amorphous InGaZnO4 generated with a cooling rate of 270 K/ps, O atom (of a hydroxyl; neighbours In at 2.12 Å (which has 5 O), Zn at 2.17 Å (5 O), In at 2.37 Å (6 O); H at 0.973 Å; 0.97 Å from the defect) at interstitial H (charge +1; as a hydroxyl; nearest metals Ga at 2.6 Å, Zn at 2.7 Å, In at 2.7 Å, In at 3.0 Å and In at 3.0 Å) / r2SCAN meta-GGA (remark: not checked against measurements; a learned potential made the glass; includes a lasting rearrangement of the glass; without the cell's charged background, about 0.2 eV higher per unit of positive charge; with the core hole its sign may differ) / O 1s BE shift (initial state only) vs. mean O BE of the defect-free film 1.04 eV / initial-state contribution to the O 1s binding energy shift, referenced to the same atom with no defect present 0.67 eV